Simulation summary

## K₂CuGaF₆ (C2/m, monoclinic)
PBEsol+D3(BJ) results
lowest zone-centre optic mode frequency (negative when imaginary): -50.90 cm⁻¹
average electronic part of the relative permittivity: 2.117
long-wavelength index of refraction (isotropic average): 1.455

## NiPtH₆ (R-3, rhombohedral)
PBEsol results
lowest zone-centre optic mode frequency (negative when imaginary): 114.8 cm⁻¹

## Ti₂Se (P6₃/mmc, hexagonal)
r2SCAN results
lowest zone-centre optic mode frequency (negative when imaginary): 99.16 cm⁻¹

## ScSbSe (P4/nmm, tetragonal)
LDA results
lowest zone-centre optic mode frequency (negative when imaginary): 48.53 cm⁻¹

## Y2ScInN4 (P4/mmm), -1% biaxial strain in the (001) plane
PET-MAD-S 1.6 (machine-learned potential) results
lowest zone-centre optic mode frequency (negative when imaginary): -119.8 cm⁻¹

## Sc₄SnC₂Sb (P-6m2, hexagonal)
PBEsol results
lowest zone-centre optic mode frequency (negative when imaginary): 60.67 cm⁻¹
e-ph resistivity at room temperature (I ∥ ab): 19.71 μΩ-cm
phonon-limited resistivity along the c axis at room temperature: 442.6 μΩ-cm
electron-phonon mass enhancement parameter λ: 0.358
electronic mean free path ℓ at room temperature: 6.276 nm

## Al3N2P (P31m)
PET-OMat-S (machine-learned potential) results
lowest zone-centre optic mode frequency (negative when imaginary): 168.5 cm⁻¹
directionally averaged lattice thermal conductivity κL at room temperature: 31.55 W m⁻¹ K⁻¹
phonon thermal conductivity perpendicular to the c-axis at room temperature: 30.33 W m⁻¹ K⁻¹
κph ∥ c at room temperature: 34.00 W m⁻¹ K⁻¹
mean phonon thermal conductivity κph at room temperature, excluding phonon-isotope scattering: 31.56 W m⁻¹ K⁻¹

## Ba6InGaO10 (I-42m), +3% biaxial strain in the (001) plane
CHGNet 0.3.0 (machine-learned potential) results
lowest zone-centre optic mode frequency (negative when imaginary): -66.51 cm⁻¹

## SrPt₂Au₃ (P6/mmm, hexagonal)
PBEsol results
lowest zone-centre optic mode frequency (negative when imaginary): 48.39 cm⁻¹

## cobalt monosilicide (Pnma, orthorhombic)
HSE06 results
lowest zone-centre optic mode frequency (negative when imaginary): 138.9 cm⁻¹

## rubidium dibromoiodate (R-3m, rhombohedral)
HSE06 results
lowest zone-centre optic mode frequency (negative when imaginary): 24.06 cm⁻¹

## Zr₃NbV₄Ge₄ (I4mm, tetragonal)
PBEsol results
lowest zone-centre optic mode frequency (negative when imaginary): 111.3 cm⁻¹